Q: What does r2SCAN give for RhZr2Te6 (P-3m1)?
A: The B_0 is 26 GPa.

Task: estimate the r2SCAN result for NbWC2 (P63/mmc).
Answer: B_0 349 GPa

Q: What does r2SCAN give for SrLa12Sn2TcO24 (P1)?
A: The B_0 is 108 GPa.

Task: estimate the r2SCAN result for LiCo3O6 (C2/m).
Answer: B_0 84 GPa

Q: What does r2SCAN give for Re4OsC2 (P6_3/mmc)?
A: The B_0 is 422 GPa.

Task: estimate the r2SCAN result for Fe3CoAl4 (P4/mmm).
Answer: B_0 146 GPa

Q: What does r2SCAN give for La11Al12O35 (Amm2)?
A: The B_0 is 192 GPa.

Q: What does r2SCAN+rVV10 give for Li5Be4Mo8Si12N32 (C2/m)?
A: The B_0 is 146 GPa.

Task: estimate the r2SCAN+rVV10 result for LaCuSb2 (P4/nmm).
Answer: B_0 73 GPa

Q: What does r2SCAN give for GaVO4 (P-1)?
A: The B_0 is 104 GPa.

Task: estimate the r2SCAN result for ZrTa2 (P6_3/mmc).
Answer: B_0 158 GPa

Q: What does r2SCAN give for Cu2WMoO8 (P1)?
A: The B_0 is 111 GPa.

Task: estimate the r2SCAN result for ordered Ge0.75Si0.25O2 (Cmmm).
Answer: B_0 266 GPa

Q: What does r2SCAN give for LaZr3C2N2 (R-3m)?
A: The B_0 is 209 GPa.

Task: estimate the r2SCAN+U result for YCu31O48 (R3).
Answer: B_0 196 GPa

Q: What does r2SCAN give for Ca4Ta2O9 (P21/c)?
A: The B_0 is 144 GPa.